Simulation summary

TlGdSe4 (P4/nbm) was studied in r²SCAN+rVV10, where its EFG tensor eigenvalue Vzz for Tl equals -4.39 ×10²¹ V/m², its Tl-site field-gradient asymmetry parameter equals 0.00, its EFG tensor eigenvalue Vzz for Gd equals 3.16 ×10²¹ V/m², its Gd-site field-gradient asymmetry parameter equals 0.00, its size of the Gd NMR quadrupolar coupling CQ equals 97.0 MHz and its highest Gd NQR frequency equals 48.5 MHz.
Within r²SCAN+rVV10, NaTlGa2Te4 (I422) is found to have an effective mass of electrons in the (001) plane of 0.32 mₑ and a c-axis electron effective mass of 0.15 mₑ.
Within DFT-r2SCAN, half-Heusler MgPtSb (F-43m) is found to have a formation energy of -0.79 eV/atom.
Within DFT-r2SCAN, Sc4RuIr2 (R-3m) is found to have an average Bader volume of Sc of 11.1 Å³, an average Bader volume of Ru of 21.4 Å³ and an average Bader volume of Ir of 32.0 Å³.
NpPd2Si2 (I4/mmm) was studied in DFT-r2SCAN, where its bare intraband plasma frequency ħω_p equals 4.08 eV, its first (lowest) plasmon energy equals 15.53 eV, its plasmonic quality factor −ε1/ε2 at 633 nm equals 0.26, its solar absorptance αs (opaque) equals 43 %, its luminous transmittance of a 10 nm thick film equals 36 % and its mean imaginary part of the interband dielectric function from 800 to 2500 nm equals 32.
Within DFT-r2SCAN, Zr5Pt (Cm) is found to have a CIELAB lightness of 81, a CIELAB a* of 0.00, a CIELAB yellow-blue coordinate b* of 1 and a chroma C* of 1.
Within DFT-HSE06, NaCdGaF6 (P-31c) is found to have a computed lowest direct bandgap of 6.66 eV and a computed energy gap including spin-orbit interaction of 6.64 eV.
sodalite-type Cd4Al6O12Te was studied in r²SCAN with spin–orbit coupling, where its r2SCAN-calculated gap including spin-orbit effects equals 3.01 eV.
Within DFT-r2SCAN, CuHg2TeO6 (C2/m) is found to have a conduction-band effective mass of 0.24 mₑ.
BaMgCu2 (R-3m) was studied in DFT-r2SCAN, where its average Bader volume of Ba equals 32.2 Å³, its average Bader volume of Mg equals 9.9 Å³ and its average Bader volume of Cu equals 28.6 Å³.
Within r²SCAN shifted to the HSE06 gap, Nd4MnOSe6 (P63mc) is found to have a n∞ of 2.71, an ε_inf of 7.36, an optical constant n at 589 nm of 2.93, a birefringence in the long-wavelength limit of 0.058, a birefringence Δn at 589 nm of 0.082 and a νd of 9.0.
Within r²SCAN with spin–orbit coupling, BaMg3GeN4 (Cm) is found to have a valence-band spin-splitting energy of 0.00 meV, a valence-band spin-splitting strength αv of 0.08 eV Å, a spin splitting of the conduction band of 0.00 meV and a spin-splitting coefficient α for conduction electrons of 0.06 eV Å.
KThCu2P2 (P-3m1) was studied in DFT-r2SCAN, where its volume-normalized absorption cross section of a small nanosphere in water (400–700 nm) equals 12 μm²/μm³ and its volume-normalized absorption cross section of a small nanosphere in water (700–1350 nm) equals 3.3 μm²/μm³.
Within DFT-r2SCAN, Ba2PdGe2 (C2/m) is found to have a formation energy of -0.70 eV/atom.
Within DFT-r2SCAN, CaYPd6 (P-6m2) is found to have a formation energy of -0.67 eV/atom.
Within DFT-r2SCAN, Be2Am2GeO7 (P-421m) is found to have an atomic volume of 11.7 Å³ per atom.
C5H7O2Tl (Iba2) was studied in r²SCAN+rVV10, where its energy spacing of the two uppermost valence bands equals 0.00 eV.
Within DFT-r2SCAN, Li3Pt2In3 (R3m) is found to have a DOS at the Fermi level of 0.30 per eV per atom.
ScPd2Zn (I4/mmm) was studied in DFT-r2SCAN, where its ρ × λ (worst axis) equals 26.0 ×10⁻¹⁶ Ω m².
SrAu3Ge (I4mm) was studied in DFT-r2SCAN, where its EFG tensor eigenvalue Vzz for Sr equals -1.77 ×10²¹ V/m², its Sr-site field-gradient asymmetry parameter equals 0.00, its size of the Sr NMR quadrupolar coupling CQ equals 13.0 MHz, its highest Sr NQR frequency equals 2.17 MHz, its EFG tensor eigenvalue Vzz for Ge equals 0.86 ×10²¹ V/m² and its Ge-site field-gradient asymmetry parameter equals 0.00.
Rb2PbCeS4 (P2/m) was studied in r²SCAN+rVV10 shifted to the HSE06 gap, where its principal refractive index at 589 nm (axis nearly normal to the ab plane) equals 2.38, its nb(589 nm) equals 2.82 and its refractive index n at 6° from [100] (λ = 589 nm) equals 3.11.
Within DFT-r2SCAN, HfO2 (C2/m) is found to have a conduction-band effective mass of 1.30 mₑ.
Within DFT-r2SCAN, Ti4RhIr2 (R-3m) is found to have a ρ × λ (worst axis) of 15.4 ×10⁻¹⁶ Ω m².
C10H14O2 (P21/c) was studied in r²SCAN+rVV10, where its energy spacing of the two uppermost valence bands equals 0.00 eV.